Calculated properties

the reaction Ru(CH3C(CH2)CHC(CH2)CH2)(EtCp)* → Ru(EtCp)* + CH3C(CH2)CHC(CH2)CH2* on Ru(10-15)
functional: rev-vdW-DF2
TS Ru···C distance (bond cleavage): 2.54 angstrom
absolute value of the transition-state imaginary frequency, frozen slab: 126 1/cm
q_Bader(ads) at the TS: -0.74 e
zero-point energy correction to the forward activation energy: -0.01 eV